| formula | system | theory | remark | result |
|---|---|---|---|---|
| interstitial H near the Si(001)/Si$_2$N$_2$O interface | d = 1.3 Å into Si from interface 2, 2-fold Si coordination for q = +1, 1-fold for q = -1 | HISS | one site in one model; the same calculation in HSE06 missed its lab check | (+1/-1) charge transition level above the Si VBM 1.00 eV |
| interstitial H near the Si(001)/HfSiO$_4$ interface | lower Si(001)/a-HfSiO$_4$ interface 2, 0.2 Å into the HfSiO$_4$, coordinated to 1 O at q = +1, to 1 Si at q = -1 | TASK | one site in one model; the same calculation in HSE06 missed its lab check | (0/-1) charge transition level above the Si VBM 0.41 eV |
| H interstitial near the interfaces of a ZrO$_2$/SiO$_2$/Si(001) gate stack | interface 2 (first one between SiO$_2$ and ZrO$_2$), 0.4 Å into a-ZrO$_2$, bonded to 1 O (charge +1) or 2 Zr (charge -1) | r²SCAN | one site in one model; includes a wider rearrangement of the stack; its depth differs with its charge; the same calculation in HSE06 missed its lab check | (+1/-1) charge transition level above the Si VBM 0.29 eV |
| silicon vacancy near the interface between SiO$_2$ and Si(001) in model 2 | 2.7 Å deep in Si, measured from interface 1 | HSE06 | one site in one model; includes a wider rearrangement of the stack; this method missed its lab check | (+1/0) charge transition level above the Si VBM 0.08 eV; (0/-1) charge transition level above the Si VBM 0.64 eV |
| O vacancy near the interface of Hf$_{0.5}$Zr$_{0.5}$O$_2$/SiO$_2$ on the Si(001) substrate | lower Si(001) face, interface 4 with a-SiO$_2$, site 2.6 Å into the SiO$_2$, bonded to 2 Si | HISS | one site in one model; a metastable level in HSE06; includes a wider rearrangement of the stack; not converged with the cell's size; the same calculation in HSE06 missed its lab check | (+2/+1) charge transition level above the Si VBM 1.25 eV |
| a Si vacancy with added 4 H near the interface of Si4O5N2 on Si(001) | 1.0 Å into the Si from interface 1 | HSE06 | one site in one model; one charge is only metastable; this method missed its lab check | (+2/0) charge transition level above the Si VBM -0.19 eV |
| interstitial O near the Si(001)/HfO$_2$ interface | 0.6 Å into the Si from interface 2, the lower (001) face of Si against HfO2, bonded to 2 Si at charge 0, bonded to 1 Hf + 1 Si at charge -2 | HSE06 | one site in one model; one charge is only metastable; includes a wider rearrangement of the stack; its rebonding leaves an atom further out short of a bond; the defect moves or rebonds away from this site; its depth differs with its charge; this method missed its lab check | (0/-1) charge transition level above the Si VBM 1.72 eV; depth of the (0/-1) transition level below the Si conduction band edge -0.59 eV; 0/-1 trap level above the valence band edge of amorphous HfO$_2$ 4.58 eV; E$_C$ − E$_t$ (0/-1, a-HfO$_2$) 0.97 eV |
| an N vacancy with added 2 H near the interface of Si3N4 on Si(001) | 2.1 Å into the amorphous Si3N4 from interface 1 | TASK | one site in one model; one charge is only metastable; the passivant doesn't stay bonded at the defect; the same calculation in HSE06 missed its lab check | (+2/+1) charge transition level above the Si VBM -1.48 eV |